the RPA on the spins' coupling (on r²SCAN+U's orbitals) predicts that vivianite (Fe$_3$(PO$_4$)$_2$·8H$_2$O) (remark: too small to rank the orders) has a lead of parallel spins by the RPA of -3 meV per magnetic atom.
the RPA on the spins' coupling (on r²SCAN+U's orbitals) gives triclinic BiNiO$_5$As (P$\bar{1}$) (remark: too small to rank the orders) a lead of parallel spins by the RPA of -3 meV per magnetic atom.
the RPA on the spins' coupling (on r²SCAN+U's orbitals) gives monoclinic ZnCrO$_5$P (C2/c) a lead of parallel spins by the RPA of -19 meV per magnetic atom and a coupling across one anion by the RPA of -9.6 meV.
the RPA on the spins' coupling (on r²SCAN+U's orbitals) gives V2SiO5 (I41/amd) a lead of parallel spins by the RPA of -125 meV per magnetic atom.
the RPA on the spins' coupling (on r²SCAN+U's orbitals) gives zircon-type VGdO$_4$ (remark: too small to rank the orders) a lead of parallel spins by the RPA of 0.0 meV per magnetic atom.
the RPA on the spins' coupling (on r²SCAN+U's orbitals) gives HfV2O6 (P42/mnm) a lead of parallel spins by the RPA of 6 meV per magnetic atom and a coupling across one anion by the RPA of 3.0 meV.
the RPA on the spins' coupling (on r²SCAN+U's orbitals) predicts that cubic Mo$_2$CaO$_4$ (Fd$\bar{3}$m) has a lead of parallel spins by the RPA of -139 meV per magnetic atom.
the RPA on the spins' coupling (on r²SCAN+U's orbitals) predicts that triclinic Fe$_4$Li$_8$O$_{11}$ (P1) has a lead of parallel spins by the RPA of -36 meV per magnetic atom.
the RPA on the spins' coupling (on r²SCAN+U's orbitals) gives NaLiFe2Sn4O12 (C2) a lead of parallel spins by the RPA of -9 meV per magnetic atom.
the RPA on the spins' coupling (on r²SCAN+U's orbitals) predicts that monoclinic FeNa$_3$O$_3$ (Cc) has a lead of parallel spins by the RPA of -121 meV per magnetic atom.
the RPA on the spins' coupling (on r²SCAN+U's orbitals) gives rhombohedral FeNi$_2$SbO$_6$ (R3) a lead of parallel spins by the RPA of -26 meV per magnetic atom.
the RPA on the spins' coupling (on r²SCAN+U's orbitals) predicts that MnC4N4H20Te2 (C2/c) (remark: too small to rank the orders) has a lead of parallel spins by the RPA of -1 meV per magnetic atom.
the RPA on the spins' coupling (on r²SCAN+U's orbitals) gives tetragonal CrGeSbO$_6$ (P$\bar{4}$2$_1$m) a lead of parallel spins by the RPA of -8 meV per magnetic atom and a coupling across one anion by the RPA of -1.9 meV.
the RPA on the spins' coupling (on r²SCAN+U's orbitals) predicts that NaLiFe2Si4O12 (C2) (remark: too small to rank the orders) has a lead of parallel spins by the RPA of -4 meV per magnetic atom.
the RPA on the spins' coupling (on r²SCAN+U's orbitals) predicts that FePO4 (Cmcm) has a lead of parallel spins by the RPA of -12 meV per magnetic atom.
the RPA on the spins' coupling (on r²SCAN+U's orbitals) gives orthorhombic FeLaO$_3$ (Pnma) a lead of parallel spins by the RPA of -203 meV per magnetic atom and a coupling across one anion by the RPA of -33.9 meV.